Calculated properties

r2SCAN+rVV10 run on monoclinic GeKNdS4 in No. 4 (remark: 4f levels left out) finished: E above hull = 0.0 meV atom⁻¹, density ρ = 3.54 g/cm3
HSE06 + SOC run on NbV3O10 in P-4m2, electrons finished: absolute Seebeck coefficient S(T = 600 K) at doping level N = 1e+18 cm⁻³ = -708 μV K⁻¹, absolute Seebeck coefficient S(T = 600 K) at doping level N = 1e+19 cm⁻³ = -510 μV K⁻¹, absolute Seebeck coefficient S(T = 600 K) at doping level N = 1e+20 cm⁻³ = -311 μV K⁻¹, absolute Seebeck coefficient S(T = 600 K) at doping level N = 1e+21 cm⁻³ = -117 μV K⁻¹
DFT (r2SCAN) run on orthorhombic GaNOZn in No. 26, absolute temperature 600 K finished: frequency at which the normalised accumulated lattice thermal conductivity reaches 50% = 70 cm⁻¹, frequency at which the normalised accumulated lattice thermal conductivity reaches 90% = 181 cm⁻¹
DFT (r2SCAN) run on tetragonal N2TiV in No. 123 finished: a-axis CTE at 300 K = 4.1 10⁻⁶/K, axial thermal expansivity (1/b)(db/dT) at 300 K = 4.1 10⁻⁶/K, axial thermal expansivity αc at 300 K = 10.3 10⁻⁶/K
r2SCAN+U run on pyroxene Ge2MnO6Sr, absolute temperature 600 K finished: median phonon MFP for thermal transport = 14 nm, median group velocity of heat-carrying phonons = 2.9 km/s, median relaxation time of heat-carrying phonons = 4.7 ps
r2SCAN+rVV10 and r2SCAN run on monoclinic NaBr·2H2O in No. 14 finished: centre of the most intense infrared absorption band = 3505 cm⁻¹, intensity of the strongest IR band = 774 km/mol, sum of infrared (IR) band intensities = 4821 km/mol, wavenumber of the highest-lying longitudinal polar phonon = 3687 cm⁻¹
r2SCAN+rVV10 run on triclinic Al2MgSe2Te2 in No. 1 finished: Mg root mean square displacement (1D RMSD) at 0 K = 0.062 Å, Al root mean square displacement (1D RMSD) at 0 K = 0.054 Å, Te root mean square displacement (1D RMSD) at 0 K = 0.042 Å, Se root mean square displacement (1D RMSD) at 0 K = 0.046 Å
r2SCAN + SOC run on alpha-AlH6Li3, electrons finished: maximum PF/τ at 300 K = 34 ×10¹⁰ W/(m K² s), maximum PF/τ at 600 K = 73 ×10¹⁰ W/(m K² s), maximum PF/τ at 900 K = 98 ×10¹⁰ W/(m K² s)
r2SCAN+rVV10 and r2SCAN run on tetragonal GeSr4Te5 in No. 79 finished: elastic stiffness C11 = 83.3 GPa, elastic stiffness C12 = 18.1 GPa, elastic stiffness C13 = 9.4 GPa, elastic stiffness C33 = 84.8 GPa, elastic stiffness C44 = 12.5 GPa, elastic stiffness C66 = 25.2 GPa
hybrid DFT (HSE06) run on BaLa2ZnO5 in I4/mcm finished: electronic contribution to the dielectric constant = 4.16, index of refraction = 2.04, n_max − n_min = 0.023, reflectance R (hν < Eg) = 0.117, electronic polarisability = 16.9 Å³ per formula unit
DFT (r2SCAN) run on tetragonal Cu2La2O2SSe in No. 99 finished: phonon cut-off frequency ν_max = 551 cm⁻¹, frequency of the highest longitudinal optical (LO) mode at the Γ point = 551 cm⁻¹, phonon band center = 195 cm⁻¹, Debye temperature ΘD based on the mean phonon frequency ⟨ω⟩ = 374 K, largest phonon DOS gap = 27 cm⁻¹, zero-point energy = 36.3 meV atom⁻¹
hybrid DFT (HSE06) run on Ba2VO4 in P21/c finished: electronic contribution to the dielectric constant = 3.69, index of refraction = 1.92, n_max − n_min = 0.053, reflectance R (hν < Eg) = 0.100, electronic polarisability = 13.7 Å³ per formula unit